Within PET-OMat-S (machine-learned potential), CaSnS2 (P4/mmm) is found to have a formation energy from the elements of -1.3 eV per atom. CoPt4Ni3Si4 (Pm) (ε_biax = -1.5% in the (001) plane) was studied in r²SCAN, where its mean atomic volume equals 12 Å3/atom. Within EAM (force field), TaMo15 (Pm-3m) is found to have a lowest optical phonon frequency at Γ (imaginary shown as negative) of 127.6 cm⁻¹. Ag4SeF2 (I4/mmm) was studied in r²SCAN+D3(BJ), where its formation energy from the elements equals -0.6 eV per atom. elpasolite caesium silver bismuth bromide was studied in r²SCAN+D3(BJ), where its CBM effective mass equals 0.29 m_0. Within HSE, RaSb2O6 (P-31m) (ε_biax = +3% in the (0001) plane) is found to have a calculated min. direct gap of 3.975 eV, a strain energy Es of 23.71 meV atom⁻¹ and an average in-plane normal stress (+ tensile, − compressive) of 7.687 GPa. kyanite (Al2SiO5) (P-1) was studied in GGA-PBEsol, where its CBM effective mass equals 0.40 m_0. Ta2Mn3Al (Cmmm) (in the unit cell of V2Mn3Al) was studied in r²SCAN, where its net magnetization equals 0.3 μB/atom. La2FeIr4Sn3 (P-4m2) (in the unit cell of La2FeIr4Ge3) was studied in HSE, where its DOS near EF (about ±0.2 eV) equals 0.413 states/eV per atom, its spin polarization near the Fermi level equals -9.90 % and its maximum spin magnetic moment on a single atom equals 3.290 μ_B. Cd2HgZn2Te5 (R3m) (R3m site ordering, fraction of unlike pairs = 20%) was studied in GGA-PBEsol, where its mean atomic volume equals 32 Å3/atom. Ge3Si3N8 (R3) was studied in G0W0+BSE, where its index of refraction n at a wavelength of 589 nm accounting for electron-hole attraction equals 2.173. Pt3Mg (I4/mmm) was studied in r²SCAN, where its DOS near EF (about ±0.2 eV) equals 1.071 states/eV per atom and its average electron speed at the Fermi level equals 2.656 10⁵ m/s. Within r²SCAN, V4Pd4AgAu3 (C2) (-0.5% biaxial strain in the (001) plane) is found to have a net magnetization of 0.6 μB/atom. LaCdPS (R-3m) (in the unit cell of LaZnPS) was studied in HSE, where its calculated min. direct gap equals 1.980 eV. Ru3Co3Ni (I4mm) (ε_biax = -4.5% in the (001) plane) was studied in HSE, where its calculated band gap equals 0.0 eV. MgHg4Zn3Te8 (P3m1) was studied in GGA-PBEsol (remark: doubtful: the gap is so narrow that the bands may be crossed or inverted), where its calculated min. direct gap equals 0.034 eV.